DFT results

compound & space group & system & method & remark & result \\
\hline
Ag1 La2 Mg4 Pt1 & Amm2, orthorhombic & $\mathrm{V_{Ag}}^{×}$ defect, 32-atom host supercell, chemical potentials taken from the elemental phases & hybrid DFT (HSE06) & doubtful: it includes the strain energy of another functional's geometry & energy of formation 1.03 eV \\
Sc2 Se1 Si1(001) surface & Cmcm, orthorhombic & 7.4 Å thin film & r2SCAN+SOC & doubtful: it includes the strain energy of another functional's geometry & γ$_{surf}$ 1.27 J/m2 \\
Mg3 S4 Te2 Zn3 & P3m1, trigonal & $\mathrm{Se_{S}}$ defect (site 2 of 4), on 1 of 12 sublattice sites & HSEsol & - & calculated max. energy gap near E$_F$ 1.048 eV; calculated HOMO-LUMO gap 1.048 eV \\
C1 Ni3 & R$\bar{3}$c, rhombohedral & $\mathrm{Br_{C}}$ defect, on 1 of 8 sublattice sites & DFT (r2SCAN) & - & lattice parameter a 4.675 Å; c-axis length 12.84 Å; mean dopant–neighbour distance over the 6 closest atoms 2.233 Å; ΔV$_{atom}$/V$_{atom}$ 5.715 % \\
Sc2In2GaN5 & Immm & - & r2SCAN+rVV10 & - & enthalpy of formation -0.90 eV per atom \\
Ca2 S6 Y3 & C2/m, monoclinic & $\mathrm{Xe_{i}}^{×}$ defect, 33-atom host supercell, chemical potentials taken from the elemental phases & MACE-MPA-0 (machine-learned potential) & - & energy of formation 2.46 eV \\
Ca2 Cu2 Ga1(010) surface & C2/c, monoclinic & 8.3 Å thin film & SevenNet-0 (machine-learned potential) & - & γ$_{surf}$ 0.67 J/m2 \\
Ag7Zn2Ga2 & Imm2 & (010) surface, 5.9 Å film & vdW-DF2 & doubtful: it includes the strain energy of another functional's geometry & γ$_{surf}$ 0.30 J/m2 \\
Ca2 Fe3 P2 Ru1 Si2 & C2, monoclinic & - & PET-OMat-S (machine-learned potential) & - & shear modulus (VRH average) 78.41 GPa; VRH-averaged elastic modulus E 188.1 GPa; ω$_{max}$(Γ) of the simulation cell 423.7 cm-1; CaFe$_2$SiP–CaRu$_2$SiP mixing energy (I4mm endmembers as reference) 13.03 meV per atom; Voigt-Reuss-Hill Poisson ratio ν$_{VRH}$ 0.199; v$_L$ (polycrystal) 6.405 km s⁻¹ \\
Al1 As1 Ga3 N3 & Cm, monoclinic & $\mathrm{N_{As}}^{×}$ defect, 32-atom host supercell & DFT (r2SCAN) & - & average outward breathing displacement of the defect's nearest neighbours -0.288 Å; maximum host-atom displacement Δr$_{max}$ 0.345 Å \\
Au2 Nb1 & P6/mmm, hexagonal & - & HISS & - & DOS within ~0.4 eV of E$_F$ 0.236 states/eV per atom \\
C2 N2 Nb1 Ta3 & P3m1, trigonal & $\mathrm{V_{Nb}}^{×}$ defect, 32-atom host supercell, chemical potentials taken from the elemental phases & DFT (LDA) & doubtful: it includes the strain energy of another functional's geometry & energy of formation 3.86 eV \\
Ca1 Cu4 Ni2(100) surface & I4/mmm, tetragonal & 9.3 Å thin film & hybrid DFT (HSE06) & - & calculated energy gap 0.00 eV \\
Li1 Nb3 O8 & P1, triclinic & $\mathrm{V_{O}}^{×}$ defect (site 4 of 8), 36-atom host supercell, chemical potentials taken from the elemental phases & hybrid DFT (HSE06) & doubtful: it includes the strain energy of another functional's geometry & energy of formation 5.13 eV \\
Bi1 In1 O3(11$\bar{2}$0) surface & R3c, rhombohedral & 8.8 Å thin film & hybrid DFT (HSE06) & - & EA 3.15 eV \\
Au2 Ge1 Sb1(100) surface & Pmmn, orthorhombic & 12.5 Å thin film & DFT-PBEsol & - & γ$_{surf}$ 0.71 J/m2 \\
Bi2S2Te & R-3m & sheet, 3 layers & HISS+SOC & - & calculated minimum vertical band gap 0.652 eV \\
La1 Ni1 Si1 Sn1 & Cmcm, orthorhombic & - & MACE-MPA-0 (machine-learned potential) & - & shear modulus (VRH average) 36.47 GPa; VRH-averaged elastic modulus E 95.02 GPa; Voigt-Reuss-Hill Poisson ratio ν$_{VRH}$ 0.302; v$_L$ (polycrystal) 4.374 km s⁻¹; transverse sound velocity v$_t$ of the polycrystalline aggregate 2.328 km s⁻¹; θ$_D$ from the mean sound velocity 279.6 K \\
Al1 Mg3 Zn8 & R3m, rhombohedral & $\mathrm{Ga_{Al}}$ defect, on 1 of 4 sublattice sites & DFT (r2SCAN) & - & lattice parameter a 5.136 Å; c-axis length 25.04 Å; mean dopant–neighbour distance over the 16 closest atoms 3.044 Å; ΔV$_{atom}$/V$_{atom}$ 0.324 % \\
Ga1 Ni4 Zr1 & F$\bar{4}$3m, cubic & $\mathrm{V_{Ga}}^{×}$ defect, 24-atom host supercell & DFT (r2SCAN) & - & DOS within ~0.4 eV of E$_F$ 0.793 states/eV per atom \\
Ba3 Nb2 O9 Sr1 & P$\bar{3}$m1, trigonal & $\mathrm{Sn_{Nb}}$ defect, on 1 of 4 sublattice sites & DFT (r2SCAN) & - & substitutional energy 6.52 eV \\
Sn2GeTe4 & C2/m & - & PET-OMAD-S (machine-learned potential) & - & shear modulus (VRH average) 22.04 GPa; VRH-averaged elastic modulus E 56.04 GPa; Voigt-Reuss-Hill Poisson ratio ν$_{VRH}$ 0.271; v$_L$ (polycrystal) 3.276 km s⁻¹; transverse sound velocity v$_t$ of the polycrystalline aggregate 1.835 km s⁻¹; θ$_D$ from the mean sound velocity 196.3 K \\
Ba1 Cu1 Sn1 & C2/m, monoclinic & - & N12 & doubtful: it includes the strain energy of another functional's geometry & enthalpy of formation -0.33 eV per atom \\
Mo5 Ta1 W4(101) surface & P4/mmm, tetragonal & 12.4 Å thin film & DFT-PBEsol & - & calculated energy gap 0.00 eV \\